Computed values

PBEsol run on GeSi11 (space group Fmm2, No. 42), neutral V_Si (site 7 of 8), 36-atom supercell, Ge-rich conditions finished: formation enthalpy = 3.16 eV
HISS run on Sr2TiPtO6(1 0 0) surface (space group I4/m, No. 87), thickness t = 5.5 Å finished: theoretical band gap = 2.96 eV
LDA run on AgZnAsO4 (space group I-4) (remark: doubtful: it relaxed to a cell whose proportions differ from the given one's by over 8%) finished: K0 = 42 GPa
HSE06 run on Ni3Au2CuSn6(10-10) surface (space group P-3m1, No. 164), thickness t = 3.5 Å (remark: doubtful: it includes the strain energy of another functional's geometry) finished: surface energy σ = 0.88 J/m^2
PBEsol run on Ir4SnP11 (space group P1, No. 1), mid pair finished: theoretical energy gap between occupied and unoccupied states = 0.000 eV
HSE06 run on zinc-blende magnesium selenide, Re_Mg, 1 of 27 replaced finished: theoretical max. energy gap near EF = 1.831 eV, total spin moment ms of the cell = 1 μ_B, maximum local spin moment = 0.679 μ_B [measured: undoped MgSe (zinc blende, F-43m): band gap = 4.05 eV (300 K)]
BEEF-vdW run on In6AsSb5 (space group P4mm, No. 99) (remark: doubtful) finished: average DOS within approximately ±0.4 eV of the Fermi level = 0.328 states/eV per atom
PBEsol run on Mn3Pt (space group Pm-3m), Co substituting for Mn, 1 in 24 (remark: doubtful: the cells may be in different spin or electronic states, so their differences needn't come from the stated change) finished: total spin moment ms of the cell = 13.17 μ_B